Simulation summary

formula; symmetry; system; theory; strain energy [meV per atom]; mean biaxial stress (tension positive) [GPa]
Al2AsSb; P-4m2, no. 115; +2.4% biaxial strain in the (001) plane; PET-OMAD-S (machine-learned potential); 7.804; 1.943
NaCl-type indium arsenide; -; +2% biaxial strain in the (001) plane; PET-OMat-S (machine-learned potential); 7.455; 2.337
RbAg2AuS2; C2/m; -0.8% biaxial strain in the (010) plane; r2SCAN+rVV10; 0.340; -0.259
BaCu2S2; I41/amd, no. 141; -2% biaxial strain in the (001) plane; PBEsol; 4.478; -1.569